Computed values

[r²SCAN+U shifted to the HSE06 gap] Ba3CoO5 (I4/mcm, tetragonal): calculated E_onset − Eg = 0.10 eV, absorption threshold for vertical transitions at α = 10 μm⁻¹ = 3.02 eV, optical absorption coefficient for vertical transitions at a wavelength of 589 nm = 0.14 per μm, η_max of an ideal 0.5 μm thick solar cell (direct transitions only) = 18.0 %